Computed values

With r2SCAN+rVV10, we obtain for hexagonal KZnAs (P-6m2) an energy above hull of 10 meV/atom, a cohesive energy of 2.47 eV/atom and a density of 3.84 g/cm³.
Calculations on orthorhombic Fr2Pd3US6 (Fmmm) with r2SCAN+rVV10 (remark: One compound that might be among its lowest competing phases, Fr2Pd4U6S17 (structure by analogy, space group P4/mnc, with 58 atoms in its primitive cell), went uncalculated, so the energy above the hull may be too low) yield an energy above hull of 0.0 meV/atom.
Calculations on cubic HfRuAl3 (Pm-3m) with r2SCAN yield an interband ε2 (0.5 eV) of 50, an interband ε2 (0.75 eV) of 39, an interband ε2 (1 eV) of 43, an interband ε2 (1.25 eV) of 25, an interband ε2 (1.5 eV) of 19 and an interband ε2 (2 eV) of 20.
Calculations on Ca3Rh2In3 (P-62m) with r2SCAN yield a mean Bader basin volume (Ca) of 14.5 Å³, a mean Bader basin volume (Rh) of 29.0 Å³ and a mean Bader basin volume (In) of 31.1 Å³.